DFT results

| formula | system | theory | remark | Ead (negative values indicate attraction to the surface) [eV] |
|---|---|---|---|---|
| NH2 on Si0.5Ge0.5(100)-(2×1):Cl, one Cl on every dimer atom | adsorbed without dissociation, 0.82/nm² | rev-vdW-DF2//r²SCAN+rVV10 | not checked against measurements; distant slab atoms move, so it may depend on the cell's size; one random arrangement of the alloy; at best metastable, as a reacted form is lower in r2SCAN+rVV10; a bond of the surface opens | -2.22 |